Calculated properties

Sc3AlN4 (space group R-3m, no. 166), neutral aluminum vacancy (VAl), 32-atom simulation cell by LDA (remark: doubtful) → total spin magnetic moment of the cell 0.312 Bohr magnetons, largest local spin magnetic moment μ_spin 0.035 Bohr magnetons
SnGeO4 (space group Pmn21) by PBE → enthalpy of formation -1.4 eV atom⁻¹